First-principles data

Compound & Symmetry & Method & εs \\
\hline
KLiO & P63/mmc & r2SCAN & 10.1 \\
BF₃Lu₂O₃ & R32 & r2SCAN & 9.7 \\
Cl₄ORbTa & Pmn2₁ & r2SCAN+rVV10 & 7.4 \\
LiNa₃O₅W & P1̄ & r2SCAN & 10.6 \\
MgScAlO4 & R3m & r2SCAN & 12.1 \\
HfInN₄Nb & Ima2 & r2SCAN & 44.3 \\
Ba₂Cl₂Se & P3̄m1 & r2SCAN+rVV10 & 8.7 \\
NbCO4 & Cmm2 & PBE & 13.2 \\
F₅LuZn & Cm & r2SCAN & 10.2 \\
defect stannite CdIn₂Te₄ & - & r2SCAN+rVV10 & 11.7 \\
P₂Se₆SnSr & P2₁ & r2SCAN+rVV10 & 21.8 \\
GeNaO₅Ta & C2/c & r2SCAN+rVV10 & 33.6 \\
BCsS₂ & I4/mcm & r2SCAN+rVV10 & 4.9 \\
CsNaZrO3 & I4mm & r2SCAN & 11.8 \\
BLiO₂ & C2 & r2SCAN & 8.5 \\
F₃In & Pm3̄m & r2SCAN & 5.4 \\